DFT results

An O atom (neighbours Ga at 1.88 Å (which has 4 O), Zn at 2.04 Å (4 O), Zn at 2.04 Å (5 O), In at 2.14 Å (5 O)) in non-crystalline InGaZnO₄ (defect-free, quenched sample 6) was studied in LAK ΔSCF on r2SCAN geometries (remark: not checked against measurements; a learned potential made the glass), where its oxygen 1s core-level binding energy minus its mean value in the film without defects equals 0.69 eV.